Computed values

Formula; Space group; System; Method; Result
Ta-V-Co compound TaVCo4; F-43m, cubic; -; DFT (PBE); "electronic density of states near the Fermi level (within about 0.2 eV) 1.756 states/eV per atom; largest single-site spin moment (m_max) 0.000 μB; spin polarization near EF -10.30 %"
Ti3Se5S; -; two-dimensional structure; DFT (PBE); electronic density of states near the Fermi level (within about 0.2 eV) 0.252 states/eV per atom
SrHg2Si2 (strontium mercury silicide); Imm2, orthorhombic; +2.4% biaxial strain in the (001) plane; DFT (PBEsol); electronic density of states near the Fermi level (within about 0.2 eV) 0.343 states/eV per atom
Mo6GaP; Pm-3; -; rev-vdW-DF2; electronic density of states near the Fermi level (within about 0.2 eV) 0.440 states/eV per atom